formula; case; functional; net spin on the atom (in its Voronoi cell) [electrons]
4H-silicon carbide; W-on-Si substitution (WSi), 4H polytype, charge +1, spin 1/2, on the quasi-cubic site of Si, about Cs symmetry, nucleus: W with 4 C at 1.98 to 2.01 Å, part of the defect and with the most spin; r2SCAN on HSE06 geometries; 0.684
silicon-I; Al–Cr defect pair (Al_Si–Cr_i), charge +1, spin 2, about Cs symmetry, nucleus: Si with 4 Si at 2.33 to 2.36 Å, 4.86 Å from the atom with the most spin, mean of 2 alike; DD-PBE0 on HSE06 geometries; 0.014